RPBE//r2SCAN+rVV10 run on α-Al2O3(0001) hydroxylated to 15.3 bridging OH/nm², reaction OH* + H2O2 → OOH* + H2O (surface group's replacement), 1.37 nm² cell (remark: not checked against measurements; a lower path may exist; the path ends above the lowest product, and the step's own rise may be far lower; the product isn't quite the equation's) finished: effective activation barrier E_eff (maximum height of any state above any preceding state, desorption included) = 2.82 eV